Computed values

| formula | space group | case | method | remark | result |
|---|---|---|---|---|---|
| VZrS$_2$Te$_2$ | P$\bar{6}$m2, no. 187 | - | hybrid DFT (HSE06) | - | magnetic moment 0.18 μB per atom |
| PtSSe | - | 2D sheet | DFT-PBEsol | doubtful | ionization energy 6.33 eV |
| BaPbTi2O6 | Pmm2 | - | DFT (r2SCAN) | doubtful | electron effective mass 0.76 electron masses |
| AgAlSSe | R3m, no. 160 | +3% biaxial strain parallel to (0001) | r2SCAN+D3(BJ) | - | energy relative to the unstrained cell 10.08 meV/atom; mean in-plane stress, positive in tension 2.405 GPa |